First-principles data

HSE06+rVV10 on r2SCAN+rVV10 geometries run on one Sr atom on a free-standing trigonal-prismatic (1H) MoSe₂ monolayer with two adjacent Se top-bottom pairs missing, adsorption site, 77-atom periodic sheet finished: E_HOMO vs. vacuum level on the side with the atom = -4.79 eV, E_LUMO vs. vacuum level on the side with the atom = -3.98 eV
RPBE//rev-vdW-DF2 run on Si₂H₆* → 2SiH₃* step on Si-terminated NiSi₂(111) + 15.6 Si/nm², 1.15 nm² surface supercell (remark: the reactant is unbound in this method, so this means little) finished: E_a from the adsorbed reactant = 1.29 eV